First-principles data

Formula & Space group & Functional & Result \\
\hline
K2TlGaBr4 & P2/m & r²SCAN + spin-orbit coupling & spin splitting ΔE_VB 0.00 meV; coefficient α of the SOC-induced valence-band spin splitting 0.00 eV Å; SOC-induced conduction-band spin splitting 0.00 meV; conduction-band spin-splitting coefficient α 0.00 eV Å \\
CaAgTl & P-6m2 & r2SCAN & principal component of the electric field gradient at the calcium site -0.13 ×10²¹ V/m²; EFG asymmetry parameter η at the Ca site 0.00; magnitude of e²qQ/h at the Ca site 0.128 MHz; highest zero-field quadrupole resonance frequency of the Ca nuclei 0.027 MHz; principal component of the electric field gradient at the silver site 11.3 ×10²¹ V/m²; EFG asymmetry parameter η at the Ag site 0.00 \\
BiNi2O4 & Fd-3m & r²SCAN+U & atomic volume 12.1 Å3/atom \\
Al2ZnAg4 & R-3m & r2SCAN & compression modulus 93 GPa \\